Q: What does DFT (r2SCAN) give for ScAgS<sub>2</sub> in C2, #5?
A: The hole mass (harmonic mean over directions) is 0.625 m_e.

Q: What does hybrid DFT (HSE06) give for La<sub>2</sub>Al<sub>2</sub>O<sub>2</sub>Se<sub>3</sub>S in Pmc2<sub>1</sub>, #26?
A: The calculated band gap is 2.5 eV.

Task: estimate the PBEsol+D3(BJ) result for SrSi<sub>2</sub> in R-3m, #166 (remark: doubtful: it includes the strain energy of another functional's geometry).
Answer: energy relative to the I41/amd structure 51.92 meV/atom

Q: What does PET-OMat-S (machine-learned potential) give for Li<sub>2</sub>LaS<sub>3</sub> in P-3m1, #164?
A: The formation energy is -1.4 eV/atom.

Task: estimate the DFT (PBEsol) result for Ga<sub>6</sub>NP<sub>5</sub> in Pmm2, #25.
Answer: lowest optical phonon at the zone centre (negative if imaginary) 71.46 cm⁻¹, mean lattice thermal conductivity at 300 K 28.49 W/(m K) and mean lattice thermal conductivity at 300 K with a single isotope of each element 29.56 W/(m K)

Q: What does PET-OMAD-S (machine-learned potential) give for Zn<sub>3</sub>PI<sub>3</sub> in Pm, #6?
A: The volume is 29 Å³/atom.

Q: What does hybrid DFT (HSE06) give for MoW<sub>3</sub>O<sub>12</sub> in Pm, #6 (-0.8% equibiaxial strain in (001)) (remark: doubtful: two programs disagree under PBEsol)?
A: The calculated smallest direct gap is 2.761 eV.

Q: What does PBEsol+D3(BJ)+SOC give for SrLa<sub>2</sub>S<sub>2</sub>H<sub>4</sub> in I4/mmm, #139?
A: The elastic constant C13 is 41.47 GPa, the elastic constant C33 is 89.71 GPa, the elastic constant C44 is 46.29 GPa, the Poisson's ratio (Hill average) is 0.229, the longitudinal speed of sound in a polycrystal is 5.236 km/s and the transverse speed of sound in a polycrystal is 3.105 km/s.

Q: What does DFT (r2SCAN) give for BaPdAgGa in R3m, #160?
A: The resistivity times mean free path, ρλ (in the basal plane) is 10.23 10⁻¹⁶ Ω m² and the resistivity times mean free path, ρλ (along c) is 51.78 10⁻¹⁶ Ω m².

Task: estimate the optPBE-vdW result for Ta<sub>2</sub>Hf<sub>2</sub>GeSi in P4mm, #99.
Answer: density of states within about 0.2 eV of the Fermi level 0.656 states/eV per atom

Q: What does DFT (r2SCAN) give for CrMn<sub>2</sub>Ni in P4/mmm, #123 (uniaxially strained by +0.75% along [100]) (remark: doubtful)?
A: The lattice constant c is 5.809 Å, the density is 6.985 g/cm³, the mean distance to the nearest neighbour is 2.559 Å, the shortest distance from Ni to its first shell of neighbours is 2.544 Å, the longest distance from Ni to its first shell of neighbours is 3.022 Å and the mean transverse strain is -0.267 %.

Task: estimate the DFT (PBEsol) result for MgBe<sub>3</sub>P<sub>2</sub>N<sub>6</sub> in P1, #1 (remark: doubtful).
Answer: mean electron effective mass 0.60 m_e

Task: estimate the r2SCAN+rVV10 result for IrAl<sub>7</sub> in Cmmm, #65.
Answer: density of states within about 0.2 eV of the Fermi level 0.308 states/eV per atom

Q: What does MACE-MPA-0 (machine-learned potential) give for CaS3 in Aea2 (remark: doubtful: it relaxed to a cell whose proportions differ from the given one's by over 8%)?
A: The formation energy is -1.0 eV/atom.

Task: estimate the MACE-MPA-0 (machine-learned potential) result for L21 FeCo<sub>2</sub>Ge (uniaxially strained by -0.8% along [111]).
Answer: volume 12 Å³/atom

Q: What does PET-OMat-S (machine-learned potential) give for IrGe2 in Fm-3m?
A: The shear modulus (Hill average) is 8.88 GPa, the Young's modulus (Hill average) is 26.10 GPa, the elastic constant C11 is 161.4 GPa, the elastic constant C12 is 138.6 GPa, the elastic constant C44 is 7.51 GPa and the Poisson's ratio (Hill average) is 0.470.